crystal & space group & system & method & typical Al–Al nearest-neighbor distance [Å] & typical d$_{NN}$(Al→Si) [Å] & typical d$_{NN}$(Al→Ni) [Å] & typical Si–Si nearest-neighbor distance [Å] & typical d$_{NN}$(Si→Ni) [Å] & typical Ni–Ni nearest-neighbor distance [Å] \\
\hline
NiSi & Pnma & randomly placed Al atoms on Si sites, 6.2 per 100 lattice sites, or 12% of the Si sites & DFT-PBEsol & 3.15 & 2.68 & 2.37 & 2.64 & 2.27 & 2.62 \\